{"compound": "Ta-terminated rock-salt TaN(111) / Si-terminated fluorite CoSi2(111) junction", "system": "stacking from bottom to top, 13:9 coincidence cell, strain ≤ 0.3%, close-packed rows rotated by 14° from one crystal to the next", "method": "RPBE", "remark": "the same calculation in r2SCAN missed its lab check; an idealized interface", "work of adhesion (between the lower TaN and the upper CoSi2) [J/m²]": 3.41}
{"compound": "fcc Cu(111) / 3 atomic planes of Ta-terminated rock-salt TaN(111) / hcp Ru(0001) junction", "system": "bottom-to-top order, 13:9:12 commensurate interface supercell (surface cells per layer), max. strain 1.4%, layer-to-layer twist of close-packed rows 14°, then 30°", "method": "GGA-PBEsol", "remark": "the same calculation in r2SCAN missed its lab check; an idealized interface", "work of adhesion (between the lower Cu and the TaN) [J/m²]": 4.25, "work of adhesion (between the TaN and the upper Ru) [J/m²]": 5.88}
{"compound": "bcc Mo(110) / 4 atomic planes of bcc Ta(110) / bcc W(110) junction", "system": "bottom layer first, strain at most 2.7%, close-packed rows parallel", "method": "GGA-PBEsol", "remark": "the same calculation in r2SCAN missed its lab check; an idealized interface", "work of adhesion (between the lower Mo and the Ta) [J/m²]": 6.12, "work of adhesion (between the Ta and the upper W) [J/m²]": 6.52}
{"compound": "the fcc Rh(111) / 7 atomic planes of N-terminated WC-type TaN(0001) / fcc Rh(111) junction", "system": "listed from the bottom up, matched at 16:13:16 surface cells, strained by up to 1%, each crystal's close-packed rows turned from the last one's by 14° then 14°, the two leads twinned", "method": "r²SCAN", "remark": "this method missed its lab check; an idealized interface; it has moments that may be an artifact", "work of adhesion (between the TaN and the upper Rh) [J/m²]": 2.54}
{"compound": "coincidence interface of Ir(111) with Si-terminated 3C-SiC(111)", "system": "4:3 surface unit cells, twist angle 30°, in-plane strain in SiC of 1.9% and 1.9%", "method": "r2SCAN+rVV10", "remark": "the same calculation in r2SCAN missed its lab check; an idealized interface", "work of adhesion [J/m²]": 5.03}
{"compound": "fcc Ir(111)/rocksalt TaC(001)/fcc Ir(111) heterostructure with a TaC thickness of 4 atomic planes", "system": "bottom-up layer order, 15:10:15 surface meshes in the common cell, largest strain 2.4%, in-plane misorientation of close-packed rows 4° between layers 1 and 2 and 4° between layers 2 and 3, crystal axes of the two leads aligned", "method": "RPBE", "remark": "the same calculation in r2SCAN missed its lab check; an idealized interface", "work of adhesion (between the lower Ir and the TaC) [J/m²]": 2.30, "work of adhesion (between the TaC and the upper Ir) [J/m²]": 2.06}
{"compound": "CsCl-type RuAl(110) / C11b WSi2(110) junction", "system": "stacking from bottom to top, 11:8 coincidence cell, strain ≤ 2.1%, close-packed rows rotated by 13° from one crystal to the next", "method": "r²SCAN", "remark": "this method missed its lab check; an idealized interface; it has moments that may be an artifact", "work of adhesion (between the lower RuAl and the upper WSi2) [J/m²]": 3.84}
{"compound": "Al-terminated θ-CuAl2(110) / one sheet of h-BN / Al-terminated θ-CuAl2(110) junction", "system": "bottom→top, matched at 1:4:1 surface cells, ≤ 2.2% strain, relative twists 28° then 28° between adjacent close-packed rows, zigzag edge direction of the sheet", "method": "rev-vdW-DF2", "remark": "the same calculation in r2SCAN missed its lab check; an idealized interface", "work of adhesion (between the h-BN and the upper CuAl2) [J/m²]": 0.38}
{"compound": "fcc Ir(111) / 1 atomic plane of bcc Ta(110) / fcc Ir(111) junction", "system": "bottom-up layer order, 6:5:6 surface meshes in the common cell, largest strain 0.9%, in-plane misorientation of close-packed rows 19° between layers 1 and 2 and 19° between layers 2 and 3, crystal axes of the two leads aligned", "method": "GGA-PBEsol", "remark": "the same calculation in r2SCAN missed its lab check; an idealized interface", "work of adhesion (between the Ta and the upper Ir) [J/m²]": 6.13}
{"compound": "coincidence interface of NiAl(110) with Ta-terminated WC-type TaN(0001)", "system": "13:20 surface unit cells, twist angle 16.1°, in-plane strain in TaN of 1.5% and -0.6%", "method": "GGA-PBEsol", "remark": "the same calculation in r2SCAN missed its lab check; an idealized interface", "work of adhesion [J/m²]": 4.25}
{"compound": "L12 Al3Sc(111) / 4 atomic planes of bcc Ta(110) / L12 Al3Sc(111) junction", "system": "bottom-up layer order, 4:15:4 surface meshes in the common cell, largest strain 4%, in-plane misorientation of close-packed rows 22° between layers 1 and 2 and 22° between layers 2 and 3, crystal axes of the two leads aligned", "method": "GGA-PBEsol", "remark": "the same calculation in r2SCAN missed its lab check; an idealized interface", "work of adhesion (between the Ta and the upper Al3Sc) [J/m²]": 3.18}
{"compound": "the Rh2Si-terminated MnP-type RhSi(101) / 7 atomic planes of Ta-terminated rock-salt TaN(111) / Rh2Si-terminated MnP-type RhSi(101) junction", "system": "listed from the bottom up, matched at 4:12:4 surface cells, strained by up to 3.1%, each crystal's close-packed rows turned from the last one's by 11° then 11°, the two leads aligned", "method": "RPBE", "remark": "the same calculation in r2SCAN missed its lab check; an idealized interface; a layer is distorted or partly rebuilt", "work of adhesion (between the TaN and the upper RhSi) [J/m²]": 3.87}
{"compound": "the rock-salt TaC(001) / bcc W(110) junction", "system": "listed from the bottom up, matched at 5:7 surface cells, strained by up to 0.3%, each crystal's close-packed rows turned from the last one's by 9°", "method": "GGA-PBEsol", "remark": "the same calculation in r2SCAN missed its lab check; an idealized interface", "work of adhesion (between the lower TaC and the upper W) [J/m²]": 3.73}
{"compound": "the FeB-type TiSi(010) / 4 atomic planes of hcp Ru(0001) / FeB-type TiSi(010) junction", "system": "listed from the bottom up, matched at 3:15:3 surface cells, strained by up to 2.1%, each crystal's close-packed rows turned from the last one's by 8° then 8°", "method": "GGA-PBEsol", "remark": "the same calculation in r2SCAN missed its lab check; an idealized interface; a lower structure may exist", "work of adhesion (between the Ru and the upper TiSi) [J/m²]": 4.58}
{"compound": "coincidence interface of Si-terminated CoSi2(111) with Si-terminated 3C-SiC(111)", "system": "9:13 surface unit cells, twist angle 13.9°, in-plane strain in SiC of 1.5% and 1.5%", "method": "r2SCAN+rVV10", "remark": "the same calculation in r2SCAN missed its lab check; an idealized interface; its electronic or magnetic state is unsure", "work of adhesion [J/m²]": 3.42}
{"compound": "N-terminated rock-salt TiN(111) / bcc Mo(110) junction", "system": "bottom → top, 9:10 surface cells, ε_max = 0.7%, close-packed rows ∥", "method": "RPBE", "remark": "the same calculation in r2SCAN missed its lab check; an idealized interface", "work of adhesion (between the lower TiN and the upper Mo) [J/m²]": 3.86}